First-principles data

PBEsol gives substitutional P on the Se site in tetragonal RbNa2TaSe4 [I-42m] (1 in 16) a M_tot per cell of 1 Bohr magnetons and a largest atomic spin magnetic moment of 0.313 Bohr magnetons.
HSE06+D3(BJ) predicts that an isolated sheet of rhombohedral SnAs [R3m] (1 layer) has a computed smallest direct gap of 1.958 eV.
N12 predicts that a neutral Y-on-Ba antisite (site 2 of 2) in Ba2LaYSe4 [P2/m] (32-atom cell) has an average DOS within approximately ±0.4 eV of the Fermi level of 0.720 states/eV per atom.
PBEsol predicts that Bi substituting for Hg in AgCuHgSiSe4 [I-4] (1 in 4) (remark: doubtful) has a M_tot per cell of 0.335 Bohr magnetons and a largest atomic spin magnetic moment of 0.096 Bohr magnetons.
HSE06 gives a neutral vacant As site in orthorhombic Ga3AlP3As [Pmm2] (32-atom cell) a computed largest gap near E_F of 0.744 eV and a computed energy gap between occupied and unoccupied states of 0.000 eV.
LDA predicts that the (100) orthorhombic KNa2P surface [Pmmn] (19.6 Å film) has an ionization potential (IP) of 3.4 eV.
vdW-DF2 gives a neutral vacant Pd site (next to 2 Co, 8 Fe and 3 Pd) in monoclinic Fe4CoPdNi2 [Pm] (48-atom cell) an average DOS within approximately ±0.4 eV of the Fermi level of 0.956 states/eV per atom, a spin polarisation of the electronic states near the Fermi level of -47.66 %, a M_tot per cell of 81.69 Bohr magnetons and a largest atomic spin magnetic moment of 2.695 Bohr magnetons.
optB88-vdW predicts that substitutional Se on the S site in tetragonal TiS2 [I41/amd] (1 in 32) (remark: doubtful: it includes the strain energy of another functional's geometry) has a substitution energy E_sub of 0.5 eV.